Calculated properties

[the Bethe-Salpeter equation (on r2SCAN's bands)] Hf₃GeO₈ (I-42m), gap: HSE06: binding energy of the lowest singlet exciton by the Bethe-Salpeter equation = 0.781 eV, height of the first bright exciton above the lowest singlet = 191 meV, separation of the lowest singlet from the first that isn't dark = 0.000 meV, total oscillator strength of the first bright exciton = 1.44 per nm³, best-polarised oscillator strength of the first bright exciton = 4.3 per nm³, height of the lowest singlet exciton above the lowest triplet = 49.8 meV
[the Bethe-Salpeter equation (on r2SCAN's bands)] CsHg₂Br₅ (P2₁/m), gap: HSE06: binding energy of the lowest singlet exciton by the Bethe-Salpeter equation = 0.419 eV, height of the first bright exciton above the lowest singlet = 5 meV, separation of the lowest singlet from the first that isn't dark = 0.000 meV, total oscillator strength of the first bright exciton = 0.61 per nm³, best-polarised oscillator strength of the first bright exciton = 1.8 per nm³, height of the lowest singlet exciton above the lowest triplet = 299.4 meV
[the Bethe-Salpeter equation (on r2SCAN's bands)] lithium niobite (LiNbO₂), gap: HSE06: binding energy of the lowest singlet exciton by the Bethe-Salpeter equation = 0.182 eV, height of the first bright exciton above the lowest singlet = 0.000 meV, separation of the lowest singlet from the first that isn't dark = 0.000 meV, total oscillator strength of the first bright exciton = 1.99 per nm³, best-polarised oscillator strength of the first bright exciton = 3.0 per nm³, height of the lowest singlet exciton above the lowest triplet = 57.5 meV
[the Bethe-Salpeter equation (on r2SCAN's bands)] BiGa₃₂Al₁₅O₇₂ (P3), gap: HSE06: binding energy of the lowest singlet exciton by the Bethe-Salpeter equation = 0.353 eV, height of the lowest singlet exciton above the lowest triplet = 46.3 meV